crystal, symmetry, functional, result
YCrIrO6, No. 163, r²SCAN+U, highest phonon frequency 717 cm-1; mean phonon frequency 370 cm-1; Debye temperature of the mean phonon frequency 709 K; widest phonon gap 77 cm-1; zero point energy 68.7 meV/atom; isochoric specific heat at 298 K 0.393 J/(g K)
PrAu2Si2, I4/mmm, DFT-r2SCAN, highest phonon frequency 422 cm-1; mean phonon frequency 160 cm-1; Debye temperature of the mean phonon frequency 307 K; widest phonon gap 83 cm-1; zero point energy 29.8 meV/atom; isochoric specific heat at 298 K 0.197 J/(g K)
Sn2O(CN2) (tin(II) oxide carbodiimide), No. 56, DFT-r2SCAN, highest phonon frequency 2170 cm-1; highest longitudinal phonon frequency at gamma 2170 cm-1; mean phonon frequency 428 cm-1; Debye temperature of the mean phonon frequency 821 K; widest phonon gap 678 cm-1; zero point energy 79.6 meV/atom
Zr5Al3C, P63/mcm, DFT-r2SCAN, highest phonon frequency 657 cm-1